First-principles data

Q: What does r²SCAN give for vacancy-mediated migration of Ta in molybdenum nitride (MoN) (#62) (on Mo's site, paired with a vacancy of Mo, axes b < c < a) (remark: not checked against measurements; the perfect host can distort, which makes this less sure)?
A: The binding energy of the solute–vacancy pair (positive values mean binding) is 0.34 eV.

Task: estimate the transition-state theory with Eckart tunneling on CCSD(T)//ωB97X-D3(BJ) result for the protonolysis reaction MoClF$_5$(g) + HCl(g) → MoCl$_2$F$_4$(g) + HF(g) (remark: the same calculation in ωB97M-V missed its lab check on rates; its basis overbinds saddles with such heavy atoms, so the barrier is probably too low).
Answer: base-10 logarithm of the limiting high-pressure rate constant k$_∞$ in cm³ molecule⁻¹ s⁻¹ at 100 °C -26.8, base-10 logarithm of the limiting high-pressure rate constant k$_∞$ in cm³ molecule⁻¹ s⁻¹ at 200 °C -23.9, base-10 logarithm of the limiting high-pressure rate constant k$_∞$ in cm³ molecule⁻¹ s⁻¹ at 300 °C -22.0 and base-10 logarithm of the limiting high-pressure rate constant k$_∞$ in cm³ molecule⁻¹ s⁻¹ at 400 °C -20.7

Task: estimate the HSE result for the Mg$_{\mathrm{C}}$–Sn$_{\mathrm{C}}$ pair in diamond (C) (charge +1, spin 1/2, about Cs symmetry, nucleus: Mg with 9 C at 1.83 to 2.07 Å and 1 Sn at 2.26 Å, part of the defect, 3.71 Å from the atom with the most spin).
Answer: ²⁵Mg nuclear quadrupole coupling constant -8.46 MHz, η$_Q$ 0.81, ∫(ρ↑ − ρ↓) dV over the atom's Voronoi cell 0.016 electrons, l = 0 projected spin population in the atom's PAW sphere -0.001 electrons, p-projected spin magnetization within the atom's PAW sphere 0.006 electrons and integrated d spin density inside the atomic PAW sphere 0.009 electrons

Task: estimate the r²SCAN+rVV10 on r²SCAN geometries result for the recoil ejection of Mo from the surface of initially bare Mo(100), then modified (added N: 5.1 per nm²) (kick along the outward normal to the Mo atom, which has 9 Mo-Mo and 2 Mo-N bonds to the surface and lies 0.44 Å below the highest atom, 0.79 nm² cell at 0 K) (remark: the same calculation in r2SCAN missed its lab check on differences between elements' cohesive energies).
Answer: energy required to fully detach neutral Mo without re-optimisation of any atomic positions 8.03 eV

Task: estimate the r²SCAN+rVV10 result for one H2O molecule in amorphous Si$_{30}$B$_8$O$_{72}$ (borosilicate glass, 4 B : 15 Si) (at one cell's bottleneck, in a ring of 8 Si, 2 B and 10 O atoms, centred 2.24 Å from the nearest atom of the undisturbed glass, closest contact H to O 2.07 Å, at the transition state) (remark: the glass is a bond-switching model).
Answer: overall charge on the molecule by Bader partitioning 0.01 e, maximum bond length in the molecule 0.969 Å, max. glass-atom displacement 0.53 Å and glass strain energy 0.23 eV

Q: What does HSE06 on r²SCAN geometries give for a Zn atom (bonded to 4 O; to 5 O without the defect; 3.81 Å from the defect) at an O vacancy holding one H (charge +1; as H on metal; the missing O was bonded to 3 In and 2 Zn; nearest metals Zn at 1.9 Å, In at 2.1 Å, In at 2.5 Å, In at 2.7 Å and Zn at 2.7 Å) in amorphous In-Zn-O with In:Zn = 1:2 (remark: such values missed their lab check; a learned potential made the glass)?
A: The ⁶⁷Zn C_Q is 22.9 MHz.

Task: estimate the HSE result for Ge on Al's site next to Ge on Al's site in wurtzite AlN (P63mc) (charge -1, spin 1/2, about Cs symmetry, nucleus: Al with 4 N at 1.85 to 1.89 Å, 5.0 Å from the atom with the most spin) (remark: this charge is never the stable one; the isotropic part lacks core polarization).
Answer: ²⁷Al principal hyperfine constant A$_{ii}$ (smallest in magnitude) 12.6 MHz, ²⁷Al principal hyperfine constant A$_{ii}$ (middle in magnitude) 12.8 MHz and largest-magnitude principal value of the ²⁷Al hyperfine tensor 14.9 MHz

Q: What does B3LYP-D4/C-PCM with no outer waters give for [Bi(H$_3$SiO$_4$)(OH)(H$_2$O)$_5$]+ in aqueous media (distorted pentagonal bipyramidal, singlet, ligand bound by 1 O, protonated at O ×3; ligand, in any protonation state: silicate)?
A: The r(O–H) for the most positive H is 0.972 Å, the ZPVE is 469.9 kJ mol⁻¹ and the CN(Bi) is 7.

Q: What does r²SCAN+rVV10//rev-vdW-DF2 give for the reaction Ir(CH$_2$CHCH$_2$)$_3$* + O* → Ir(CH$_2$CHCH$_2$)$_2$(CH$_2$CHCH)* + OH* on the Ir(100) surface (remark: this method puts whole depositions too far uphill)?
A: The ΔE of reaction with adsorbates at infinite separation is -4.19 eV.

Q: What does r²SCAN+rVV10 give for the reaction CH3* + H* → CH4(g) (recombinative desorption) at two bonded surface atoms (Ga-CH3 and N-H) on otherwise clean GaN(10-10), strained by +1.5% in its plane (1.35 nm² cell)?
A: The TS distance between the C and H atoms that become bonded is 1.37 Å, the TS bond length of the Ga–C bond that is cleaved is 2.20 Å, the TS bond length of the N–H bond that is cleaved is 1.45 Å and the lower bound on the imaginary frequency of the transition state is 1503 cm-1.

Q: What does r²SCAN give for an O atom (bonded to 4 Zn; 3.53 Å from the defect) at interstitial H (charge +1; as a hydroxyl; nearest metals In at 2.5 Å, Zn at 2.5 Å, Zn at 2.6 Å, Zn at 2.8 Å and Zn at 2.8 Å) in amorphous In-Zn-O with In:Zn = 1:5 (remark: not checked against measurements; a learned potential made the glass; includes a lasting rearrangement of the glass; without the cell's charged background, about 0.2 eV higher per unit of positive charge; with the core hole its sign may differ)?
A: The initial-state O 1s core-level shift (CLS) from the mean O binding energy in the defect-free film is 0.26 eV and the initial-state O 1s core-level binding energy shift relative to the same atom in the defect-free structure is 0.89 eV.

Task: estimate the GGA-PBEsol result for vacancy-assisted diffusion of substitutional Hf on Ge sites in rutile GeO$_2$ (#136) (path: the lowest for long-range travel along one line, charge -4) (remark: not checked against measurements).
Answer: E$_{mig}$ 3.08 eV

Task: estimate the ωB97M-V/SMD//B3LYP-D4 with no outer waters result for aqueous [VO2(C2H4O2)2(H2O)2]⁺ (distorted octahedral, singlet, ligand bound by 2 carboxyl O, protonated at carboxyl O ×2; ligand, in any protonation state: acetate).
Answer: intrinsic atomic orbital (IAO) charge of the V atom 1.41 e, mean intrinsic atomic orbital charge per acetate ligand 0.09 e, mean q$_{IAO}$ per H₂O ligand 0.23 e, mean IAO charge per oxido ligand -0.53 e and max q$_{IAO}$(H) 0.456 e

Q: What does HSE06-D3(BJ)//r²SCAN+rVV10 give for the etch step (*Ge)(*Si)Ge(OH)2 + H2O(g) + H2O(g) → (*Ge)Ge(OH)3 + *SiH + H2O(g) (H2O breaking the Ge-Si back bond, with a second H2O as the proton's relay; once the site has reacted with 1 H2O) on Si0.5Ge0.5(100)-(2×1), with one H on each dimer atom (at the Ge that starts bonded to O at 1.79, O at 1.80, Si at 2.40 and Ge at 2.44 Å, whose 2.40 Å bond breaks, 1.22 nm² cell) (remark: not checked against measurements; one random arrangement of the alloy)?
A: The E$_{coads}$ (both molecules before reaction, negative when bound) is -1.01 eV, the relative energy of the separated products (separated reactants = 0) is 0.14 eV, the energy of the adsorbed products relative to the separated reactants is -0.09 eV and the E$_{des}$ of the gaseous product is 0.23 eV.

Task: estimate the PBEsol with a finer k-mesh on r²SCAN+rVV10 geometries result for a polar o-phase (Pca21) HfO$_2$ (001) layer between two grounded Si-terminated MoSi$_2$ (001) contacts (8 cation planes thick, tetragonal MoSi2 strained to fit the film, abrupt single-domain model, polarization counted from cubic fluorite, polarized from bottom to top, with one O moved from the film's outermost layer into the electrode at the bottom interface, one per 52 Å², neutral cell) (remark: the same calculation in r2SCAN+rVV10 missed its lab check).
Answer: reaction energy for oxygen transfer from the film into the electrode 3.53 eV

Q: What does HSE06-D3(BJ)//r²SCAN+rVV10 give for the etch step (*O)3SiF + HF(g) + NH3(g) → (*O)2SiF2 + *OH + NH3(g) (HF breaking the Si-O back bond, with NH3 as the proton's relay) on low-cristobalite SiO$_2$(101) surface with 4.9 F per 100 Å² (1.63 nm² cell) (remark: r2SCAN+rVV10 missed its lab check on barriers; a higher saddle may lie on the way; the saddle covers only a later part of the step)?
A: The reaction barrier measured from the adsorbed initial state is 0.82 eV, the barrier height relative to the separated reactants is -0.19 eV and the overall energy barrier (largest increase from any state to a subsequent one, including desorption) is 0.82 eV.